Calculated properties

[DFT-r2SCAN] In2Pt9Ti [P4/mmm, tetragonal]: ρλ product along the least favorable axis = 20.2 ×10⁻¹⁶ Ω m²
[DFT-r2SCAN] Ga3Ni2PdSc3 [P-62m, hexagonal]: ρλ product along the least favorable axis = 27.8 ×10⁻¹⁶ Ω m²
[DFT-r2SCAN] CoIrMnNb [Pmmm, orthorhombic]: ρλ product along the least favorable axis = 17.8 ×10⁻¹⁶ Ω m², transport spin polarization P_t = 48 %
[DFT-r2SCAN] Pd3Si4Zr2 [Cmce, orthorhombic]: ρλ product along the least favorable axis = 37.4 ×10⁻¹⁶ Ω m²
[DFT-r2SCAN] HfIn6Mg5 [Immm, orthorhombic]: ρλ product along the least favorable axis = 16.7 ×10⁻¹⁶ Ω m²
[DFT-r2SCAN] Au2MgZn4 [P42/mnm, tetragonal]: ρλ product along the least favorable axis = 13.9 ×10⁻¹⁶ Ω m²
[DFT-r2SCAN] LaCoGa2 [Cmmm]: ρλ product along the least favorable axis = 51.6 ×10⁻¹⁶ Ω m²
[DFT-r2SCAN] As4Ba2MgPd3 [P-4m2, tetragonal]: ρλ product along the least favorable axis = 60.3 ×10⁻¹⁶ Ω m²